Calculated properties

## Ti3Pd4As4 (Pm)
r²SCAN results
shear modulus: 52.0 GPa
Young's modulus: 139 GPa
Poisson ratio: 0.33
density: 7.86 g/cm³
hydrostatic bulk modulus: 135 GPa
universal anisotropy index: 0.30

## C6H4CoN4O2 (P2_12_12_1, #19)
r2SCAN+rVV10 results
shear modulus: 8.5 GPa
Young's modulus: 22.1 GPa
Poisson ratio: 0.29
density: 2.03 g/cm³
hydrostatic bulk modulus: 13.2 GPa
universal anisotropy index: 11

## MgFeB4 (Pbam)
r²SCAN results
shear modulus: 170 GPa
Young's modulus: 400 GPa
Poisson ratio: 0.18
density: 4.03 g/cm³
hydrostatic bulk modulus: 205 GPa
universal anisotropy index: 0.19

## Ag9InGa2 (P4/mmm)
r²SCAN results
shear modulus: 20.2 GPa
Young's modulus: 56.7 GPa
Poisson ratio: 0.40
density: 9.73 g/cm³
hydrostatic bulk modulus: 94.8 GPa
universal anisotropy index: 4.8